Calculations on Ti on Mg's site next to a vacancy of Mg in MgO (space group Fm-3m) (charge +2, spin 1, about C2v symmetry, nucleus: Mg with 6 O at 2.06 to 2.13 Å, 2.13 Å from the atom with the most spin) with HSE06 (remark: HSE06, which gave the structure, may spread the hole too far) yield a CQ(²⁵Mg) of -2.60 MHz, a η of 0.46, a spin density integrated over the atom's Voronoi cell of -0.009 electrons, a Ns↑ − Ns↓ in the atom's PAW sphere of -0.002 electrons, a p-projected spin magnetization within the atom's PAW sphere of -0.002 electrons and an integrated d spin density inside the atomic PAW sphere of -0.001 electrons. Calculations on the band of the O-H stretch of hydrogen-bonded OH bonded to Si (the lower in wavenumber of 2 such; one mode per cell) at the reacting site after the step O-Ru(C5H5)(CO)2* + H2O → O-Ru(OH)(CO)2* + CpH (earlier: RuCpEt(CO)2 binds at O-H and loses Et as C2H6) on hydroxylated (101) face of α-cristobalite SiO2 with 4.9 OH nm⁻² present as single silanols (cell area 1.6 nm²) with PBEsol (remark: the product may have lower forms) yield an average interatomic distance in the bonds that stretch of 1.038 Å.